## cubic BN, Ag_B
DD-RSH-CAM results
remark: this charge state isn't settled
nearest-neighbor Ag-N distance (charge state +1): 1.91 Å
Ag off-site displacement, q = +1: 0.01 Å
nearest-neighbor Ag-N distance (charge state 0): 1.91 Å
Ag off-site displacement, q = 0: 0.05 Å
nearest-neighbor Ag-N distance (charge state -1): 1.91 Å
Ag off-site displacement, q = -1: 0.02 Å